Relaxed structures from a DFT study of cyclo[CH(SiI3)CHCHCHCH] adsorbed on Si/Ti-terminated C54-TiSi2(131) (axes a < b < c)

They can include metastable forms and reference structures, such as a clean host or a free molecule. Learned potentials proposed many of the starting structures, and made any amorphous part.

A slab (C5H5I3Si49Ti24), relaxed in rev-vdW-DF2 with the first 36 atoms held:
86
Lattice="11.2998 0 0 -0.3276 9.7828 0 0 0 27.5" pbc="T T F"
Ti 2.534 0.134 6.02
Si -0.004 1.211 6
Si 8.731 2.317 6.04
Ti 6.192 3.394 6.02
Si 3.653 4.472 6
Si 1.088 5.578 6.04
Ti 9.849 6.655 6.02
Si 7.311 7.733 6
Si 4.746 8.839 6.04
Si 6.667 0.95 6.575
Si 4.103 2.057 6.615
Ti 1.564 3.134 6.595
Si 10.325 4.211 6.575
Si 7.76 5.317 6.615
Ti 5.221 6.395 6.595
Si 2.682 7.472 6.575
Si 0.117 8.578 6.615
Ti 8.879 9.656 6.595
Si 4.083 0.167 8.302
Si 1.518 1.274 8.342
Ti 10.279 2.351 8.322
Si 7.74 3.428 8.302
Si 5.175 4.535 8.342
Ti 2.636 5.612 8.322
Si 0.098 6.689 8.302
Si 8.832 7.796 8.342
Ti 6.294 8.873 8.322
Si 8.189 1.013 8.918
Ti 5.651 2.09 8.898
Si 3.112 3.168 8.878
Si 0.547 4.274 8.918
Ti 9.308 5.351 8.898
Si 6.769 6.428 8.878
Si 4.204 7.535 8.918
Ti 1.666 8.612 8.898
Si 10.427 9.69 8.878
Si 0.509 2.366 10.626
Si 4.167 5.652 10.621
Si 7.848 8.929 10.612
Si 5.584 0.259 10.665
Ti 3.026 1.33 10.703
Si 9.237 3.529 10.683
Ti 6.703 4.595 10.693
Si 1.62 6.773 10.673
Ti 10.368 7.835 10.653
Si 7.176 2.146 11.166
Ti 2.085 4.291 11.204
Si 10.881 5.416 11.177
Ti 5.74 7.583 11.173
Si 3.245 8.657 11.161
Si 4.59 3.274 11.32
Si 8.268 6.535 11.275
Si 0.633 9.737 11.258
Ti 9.714 1.073 11.397
Ti 10.809 3.562 12.832
Ti 7.149 0.266 12.863
Si 4.7 1.295 12.918
Si 8.336 4.54 12.898
Si 5.614 5.757 12.941
Ti 3.142 6.811 12.883
Si 9.288 8.87 12.907
Si 0.668 7.841 12.969
Si 1.975 2.472 13.051
Ti 2.283 9.749 13.401
Si 0.087 0.999 13.548
Ti 6.176 3.299 13.513
Si 3.594 4.318 13.522
Si 1.133 5.365 13.47
Ti 9.869 6.502 13.509
Si 7.183 7.562 13.472
Si 4.783 8.627 13.517
Si 8.626 2.176 13.648
H 10.288 4.079 15.085
C 10.699 1.061 15.413
C 9.476 2.007 15.414
H 10.45 0.02 15.675
C 10.066 3.349 15.921
H 8.723 1.628 16.133
I 6.327 3.944 16.236
C 0.374 1.704 16.33
I 9.615 6.826 16.314
C 0.044 2.98 16.61
H 1.291 1.215 16.668
Si 8.843 4.396 16.949
H 0.653 3.69 17.171
I 9.089 3.958 19.379

A slab (C5H5I3Si49Ti24), relaxed in rev-vdW-DF2 with the first 36 atoms held:
86
Lattice="11.2998 0 0 -0.3276 9.7828 0 0 0 27.5" pbc="T T F"
Ti 2.534 0.134 6.02
Si -0.004 1.211 6
Si 8.731 2.317 6.04
Ti 6.192 3.394 6.02
Si 3.653 4.472 6
Si 1.088 5.578 6.04
Ti 9.849 6.655 6.02
Si 7.311 7.733 6
Si 4.746 8.839 6.04
Si 6.667 0.95 6.575
Si 4.103 2.057 6.615
Ti 1.564 3.134 6.595
Si 10.325 4.211 6.575
Si 7.76 5.317 6.615
Ti 5.221 6.395 6.595
Si 2.682 7.472 6.575
Si 0.117 8.578 6.615
Ti 8.879 9.656 6.595
Si 4.083 0.167 8.302
Si 1.518 1.274 8.342
Ti 10.279 2.351 8.322
Si 7.74 3.428 8.302
Si 5.175 4.535 8.342
Ti 2.636 5.612 8.322
Si 0.098 6.689 8.302
Si 8.832 7.796 8.342
Ti 6.294 8.873 8.322
Si 8.189 1.013 8.918
Ti 5.651 2.09 8.898
Si 3.112 3.168 8.878
Si 0.547 4.274 8.918
Ti 9.308 5.351 8.898
Si 6.769 6.428 8.878
Si 4.204 7.535 8.918
Ti 1.666 8.612 8.898
Si 10.427 9.69 8.878
Si 5.628 0.207 10.617
Si 0.507 2.394 10.585
Si 4.168 5.661 10.642
Ti 10.376 7.854 10.639
Si 7.86 8.901 10.631
Ti 3.051 1.329 10.734
Si 9.239 3.534 10.72
Ti 6.699 4.607 10.69
Si 1.627 6.782 10.685
Si 7.161 2.143 11.133
Ti 5.773 7.544 11.134
Ti 9.731 1.041 11.215
Ti 2.082 4.298 11.203
Si 10.886 5.428 11.211
Si 3.234 8.65 11.199
Si 0.932 0.013 11.287
Si 4.597 3.277 11.319
Si 8.294 6.515 11.254
Si 0.632 7.829 12.809
Ti 7.189 0.288 12.888
Si 4.766 1.189 12.853
Ti 10.824 3.562 12.873
Si 9.379 8.976 12.934
Si 1.874 2.46 12.983
Si 8.268 4.659 13.001
Ti 3.105 6.901 13.03
Si 5.644 5.806 13.053
Si 8.719 2.33 13.262
Si 3.617 4.435 13.408
Si 7.282 7.578 13.433
Si 4.926 8.573 13.446
Ti 2.56 0.026 13.487
Ti 6.15 3.257 13.473
Si 1.073 5.389 13.522
Si 11.214 1.093 13.552
Ti 9.848 6.556 13.61
Si 3.687 2.409 14.663
I 7.386 1.521 15.495
I 2.474 8.203 15.73
I 9.794 6.833 16.212
H 3.462 4.941 16.498
C 3.405 2.655 16.581
H 2.32 2.496 16.698
C 3.9 4.027 16.897
H 4.171 0.677 17.425
C 4.273 1.76 17.392
C 4.969 3.923 17.735
C 5.19 2.523 18.05
H 5.563 4.752 18.116
H 5.97 2.151 18.714

A slab (C5H5I3Si49Ti24), relaxed in rev-vdW-DF2 with the first 36 atoms held:
86
Lattice="11.2998 0 0 -0.3276 9.7828 0 0 0 27.5" pbc="T T F"
Ti 2.534 0.134 6.02
Si -0.004 1.211 6
Si 8.731 2.317 6.04
Ti 6.192 3.394 6.02
Si 3.653 4.472 6
Si 1.088 5.578 6.04
Ti 9.849 6.655 6.02
Si 7.311 7.733 6
Si 4.746 8.839 6.04
Si 6.667 0.95 6.575
Si 4.103 2.057 6.615
Ti 1.564 3.134 6.595
Si 10.325 4.211 6.575
Si 7.76 5.317 6.615
Ti 5.221 6.395 6.595
Si 2.682 7.472 6.575
Si 0.117 8.578 6.615
Ti 8.879 9.656 6.595
Si 4.083 0.167 8.302
Si 1.518 1.274 8.342
Ti 10.279 2.351 8.322
Si 7.74 3.428 8.302
Si 5.175 4.535 8.342
Ti 2.636 5.612 8.322
Si 0.098 6.689 8.302
Si 8.832 7.796 8.342
Ti 6.294 8.873 8.322
Si 8.189 1.013 8.918
Ti 5.651 2.09 8.898
Si 3.112 3.168 8.878
Si 0.547 4.274 8.918
Ti 9.308 5.351 8.898
Si 6.769 6.428 8.878
Si 4.204 7.535 8.918
Ti 1.666 8.612 8.898
Si 10.427 9.69 8.878
Ti 3.055 1.303 10.645
Si 0.528 2.417 10.625
Si 4.161 5.64 10.635
Si 7.831 8.913 10.614
Si 5.606 0.238 10.666
Si 9.253 3.517 10.675
Ti 6.692 4.588 10.682
Si 1.594 6.795 10.694
Ti 10.352 7.861 10.687
Ti 9.734 1.049 11.184
Si 7.236 2.137 11.171
Si 4.636 3.206 11.229
Si 10.841 5.414 11.158
Ti 5.757 7.551 11.186
Si 3.235 8.656 11.198
Si 0.954 0.017 11.264
Si 8.247 6.525 11.268
Ti 2.071 4.345 11.385
Ti 7.133 0.271 12.869
Si 4.663 1.283 12.886
Si 2.005 2.369 12.91
Ti 10.809 3.565 12.896
Si 8.322 4.549 12.918
Ti 3.124 6.813 12.919
Si 0.633 7.887 12.928
Si 5.615 5.717 12.978
Si 9.283 9.019 12.973
Ti 9.813 6.545 13.409
Ti 2.569 0.006 13.516
Si 11.199 1.072 13.484
Si 8.762 2.109 13.492
Ti 6.24 3.196 13.472
Si 3.76 4.189 13.503
Si 7.261 7.562 13.489
Si 4.811 8.581 13.48
Si 0.951 5.545 13.593
C 2.204 5.887 15.147
H 2.74 6.877 15.073
C 3.178 4.712 15.267
H 1.794 3.024 15.549
H 4.088 5.068 15.79
C 2.422 3.71 16.169
I 2.827 0.091 16.338
I 6.059 2.799 16.297
C 1.389 5.806 16.396
H 0.72 6.602 16.731
Si 3.585 2.488 17.049
C 1.517 4.599 16.985
H 0.955 4.256 17.853
I 3.52 2.639 19.517

A slab (C5H5I3Si49Ti24), relaxed in rev-vdW-DF2 with the first 36 atoms held:
86
Lattice="11.2998 0 0 -0.3276 9.7828 0 0 0 27.5" pbc="T T F"
Ti 2.534 0.134 6.02
Si -0.004 1.211 6
Si 8.731 2.317 6.04
Ti 6.192 3.394 6.02
Si 3.653 4.472 6
Si 1.088 5.578 6.04
Ti 9.849 6.655 6.02
Si 7.311 7.733 6
Si 4.746 8.839 6.04
Si 6.667 0.95 6.575
Si 4.103 2.057 6.615
Ti 1.564 3.134 6.595
Si 10.325 4.211 6.575
Si 7.76 5.317 6.615
Ti 5.221 6.395 6.595
Si 2.682 7.472 6.575
Si 0.117 8.578 6.615
Ti 8.879 9.656 6.595
Si 4.083 0.167 8.302
Si 1.518 1.274 8.342
Ti 10.279 2.351 8.322
Si 7.74 3.428 8.302
Si 5.175 4.535 8.342
Ti 2.636 5.612 8.322
Si 0.098 6.689 8.302
Si 8.832 7.796 8.342
Ti 6.294 8.873 8.322
Si 8.189 1.013 8.918
Ti 5.651 2.09 8.898
Si 3.112 3.168 8.878
Si 0.547 4.274 8.918
Ti 9.308 5.351 8.898
Si 6.769 6.428 8.878
Si 4.204 7.535 8.918
Ti 1.666 8.612 8.898
Si 10.427 9.69 8.878
Si 0.52 2.386 10.637
Ti 10.361 7.849 10.639
Si 7.847 8.909 10.622
Si 5.591 0.259 10.695
Ti 3.051 1.328 10.694
Si 9.252 3.527 10.687
Ti 6.697 4.598 10.683
Si 4.167 5.646 10.668
Si 1.639 6.762 10.668
Ti 5.775 7.546 11.116
Ti 9.722 1.046 11.184
Si 7.22 2.154 11.174
Ti 2.087 4.288 11.224
Si 10.892 5.406 11.203
Si 3.231 8.657 11.198
Si 0.951 0.003 11.293
Si 4.607 3.246 11.305
Si 8.287 6.512 11.277
Si 0.634 7.755 12.752
Ti 7.159 0.294 12.868
Ti 10.793 3.524 12.89
Si 8.334 4.544 12.908
Si 4.676 1.263 12.962
Si 1.995 2.474 13.019
Si 5.617 5.782 12.99
Ti 3.108 6.874 13.009
Si 9.337 8.993 12.973
Ti 6.199 3.271 13.448
Si 7.268 7.58 13.419
Si 4.906 8.574 13.395
Si 11.236 1.057 13.455
Si 8.748 2.119 13.524
Si 3.625 4.34 13.505
Si 1.071 5.357 13.544
Ti 9.83 6.525 13.525
Ti 2.179 9.735 13.623
H 0.282 7.989 14.982
C 2.459 8.231 15.373
H 2.922 7.237 15.473
C 1.244 0.17 15.742
C 1.012 8.466 15.693
C 3.164 9.446 15.708
H 4.24 9.537 15.845
C 2.556 0.702 15.889
H 0.342 0.697 16.052
H 2.79 1.738 16.129
I 9.326 6.628 16.312
Si 0.339 7.507 17.28
I 1.734 5.509 17.809
I -0.051 8.924 19.282

A slab (C5H5I3Si49Ti24), relaxed in rev-vdW-DF2 with the first 36 atoms held:
86
Lattice="11.2998 0 0 -0.3276 9.7828 0 0 0 27.5" pbc="T T F"
Ti 2.534 0.134 6.02
Si -0.004 1.211 6
Si 8.731 2.317 6.04
Ti 6.192 3.394 6.02
Si 3.653 4.472 6
Si 1.088 5.578 6.04
Ti 9.849 6.655 6.02
Si 7.311 7.733 6
Si 4.746 8.839 6.04
Si 6.667 0.95 6.575
Si 4.103 2.057 6.615
Ti 1.564 3.134 6.595
Si 10.325 4.211 6.575
Si 7.76 5.317 6.615
Ti 5.221 6.395 6.595
Si 2.682 7.472 6.575
Si 0.117 8.578 6.615
Ti 8.879 9.656 6.595
Si 4.083 0.167 8.302
Si 1.518 1.274 8.342
Ti 10.279 2.351 8.322
Si 7.74 3.428 8.302
Si 5.175 4.535 8.342
Ti 2.636 5.612 8.322
Si 0.098 6.689 8.302
Si 8.832 7.796 8.342
Ti 6.294 8.873 8.322
Si 8.189 1.013 8.918
Ti 5.651 2.09 8.898
Si 3.112 3.168 8.878
Si 0.547 4.274 8.918
Ti 9.308 5.351 8.898
Si 6.769 6.428 8.878
Si 4.204 7.535 8.918
Ti 1.666 8.612 8.898
Si 10.427 9.69 8.878
Si 0.522 2.382 10.632
Si 4.179 5.643 10.64
Si 7.83 8.899 10.627
Si 5.591 0.26 10.703
Ti 3.057 1.337 10.668
Si 9.246 3.522 10.693
Ti 6.713 4.588 10.682
Si 1.614 6.791 10.693
Ti 10.362 7.858 10.679
Ti 9.742 1.022 11.136
Si 7.212 2.139 11.194
Ti 2.078 4.301 11.16
Si 10.887 5.412 11.167
Ti 5.757 7.552 11.196
Si 3.246 8.678 11.21
Si 4.631 3.244 11.315
Si 8.269 6.514 11.289
Si 0.645 9.778 11.283
Ti 7.137 0.262 12.893
Si 4.686 1.292 12.924
Ti 10.793 3.55 12.872
Si 8.347 4.534 12.93
Ti 3.15 6.809 12.902
Si 0.695 7.825 12.908
Si 1.986 2.47 12.968
Si 5.625 5.711 12.975
Si 9.296 9.011 12.979
Si 11.199 1.065 13.447
Si 8.809 2.068 13.4
Si 3.498 4.348 13.397
Ti 9.876 6.524 13.438
Si 1.091 5.386 13.501
Si 7.279 7.559 13.496
Si 4.794 8.6 13.512
Ti 2.548 0.021 13.597
Ti 6.236 3.264 13.769
H 3.938 3.062 15.739
C 5.015 3.193 15.823
C 7.128 4.11 15.841
C 5.745 4.426 15.763
H 5.313 5.423 15.799
C 5.96 2.126 15.88
C 7.255 2.7 15.932
H 7.938 4.83 15.905
H 5.714 1.069 15.962
H 8.185 2.156 16.073
I 2.487 0.188 16.215
I 2.444 5.495 17.45
Si 3.973 3.682 18.391
I 5.848 5.006 19.428
